Calculated properties

r2SCAN gives HfNb5MoN7 in I4mm a mass density of 9.180 g/cm3, a mean nearest-neighbor separation of 2.186 Å, a unit cell dimension a of 3.090 Å, a c lattice constant of 31.71 Å and a mean bond length between the Mo site and its 6 nearest neighbours of 2.215 Å.
PBEsol gives Zr4MoCN4 in Imm2 a mass density of 7.593 g/cm3, a mean nearest-neighbor separation of 2.223 Å, a unit cell dimension a of 3.182 Å, a length of lattice vector b of 4.544 Å, a c lattice constant of 16.00 Å and a mean bond length between the Mo site and its 6 nearest neighbours of 2.249 Å.